Calculated properties

wurtzite AlSb, (11-20) surface, 6.5 Å film by r2SCAN meta-GGA => specific surface energy 0.62 J/m²